{"formula": "Ba1 O27 Sr26", "sg": "No. 225", "xc": "r2SCAN0", "volume per atom [Å³/atom]": 17.1}
{"formula": "zinc-blende CdSe", "sg": "F-43m", "xc": "hybrid DFT (HSE06)", "calculated lowest direct bandgap [eV]": 1.52, "bandgap calculated with spin–orbit coupling (SOC) [eV]": 1.39, "measured": "band gap = 1.67 eV (zincblende), band gap = 1.7 eV (sphalerite, 300 K, direct)"}